Simulation summary

- Pnma Ni2Si(001) on Fm-3m BaSe(100): r2SCAN+rVV10 (remark: this method failed a lab check: work of separation) work of separation (WoS) 1.31 J/m²
- trigonal CaMg$_2$Bi$_2$(0001)/monoclinic tantalum pentoxide (100) interface: r2SCAN+rVV10 work of separation (WoS) 0.785 J/m², minimum interfacial distance 2.04 Å, interface dipole -0.386 eV
- AlB2-type yttrium disilicide (10-11)/hexagonal molybdenum monocarbide (10-11) interface: r2SCAN+rVV10 work of separation (WoS) 3.12 J/m², minimum interfacial distance 1.93 Å, contact potential difference V$_{CPD}$ 0.0723 eV
- trigonal CaMg$_2$Bi$_2$(0001)/zinc-blende zinc telluride (110) interface: r2SCAN+rVV10 work of separation (WoS) 0.508 J/m², minimum interfacial distance 2.76 Å, interface dipole -0.669 eV
- Fm-3m NaCl(100) on Fm-3m KI(100): r2SCAN+rVV10 work of separation (WoS) 0.183 J/m², minimum interfacial distance 3.19 Å, interface dipole -0.0581 eV
- P63mc AlN(10-10) on I4/mmm Ba2HfS4(001): r2SCAN+rVV10 work of separation (WoS) 1.76 J/m², minimum interfacial distance 2.37 Å, interface dipole 1.90 eV
- fcc aluminum(100)/tetragonal cadmium tin phosphide (110) interface: r2SCAN+rVV10 (remark: this method failed a lab check: work of separation) work of separation (WoS) 1.18 J/m²
- Im-3m Li(110) on Cm AlGa3N4(010) [wurtzite (11-20)]: r2SCAN+rVV10 (remark: this method failed a lab check: work of separation) work of separation (WoS) 1.82 J/m²
- α-BaCu$_2$S$_2$(001)/tetragonal barium titanate (210) interface: r2SCAN+rVV10 work of separation (WoS) 1.55 J/m², minimum interfacial distance 1.95 Å, interface dipole 2.41 eV
- orthorhombic RuGa$_2$(001)/orthorhombic barium bromide (001) interface, lattice match 2: r2SCAN+rVV10 work of separation (WoS) 0.712 J/m², minimum interfacial distance 2.70 Å, interface dipole 1.18 eV
- hexagonal LaCu$_2$(10-11)/cubic sodium bromide (100) interface: r2SCAN+rVV10 (remark: this method failed a lab check: work of separation) work of separation (WoS) 0.445 J/m²
- Pbca ZnAs(001) on Cmcm Ta3N5(001): r2SCAN+rVV10 work of separation (WoS) 1.31 J/m², minimum interfacial distance 1.97 Å, interface dipole 1.01 eV